DFT results

gas-phase abstraction Ru(dmbd)(CO)3 + OH → Ru(CH3C(CH2)C(CH2)CH2)(CO)3 + H2O, dmbd: 2,3-dimethylbutadiene | r²SCAN-D4//ωB97X-D3(BJ) (remark: the same calculation in ωB97M-V missed its lab check on transition metals' reaction enthalpies) | reaction enthalpy at 298 K -110.8 kJ/mol
RuAl(110) (clean surface), N atom (bonded to 2 C and Zr, and to Ru of the surface; one of 2 alike) of intact adsorbed ZrCp(NMe2)3, θ = 1.00 nm⁻² | r²SCAN on r²SCAN+rVV10 geometries | Bader charge of N (ground state) -1.20 e | Bader charge of N (with the core hole, counting its charge) -1.19 e | adsorbate's gain of Bader electrons with the core hole (which overstates the charge transfer) 0.65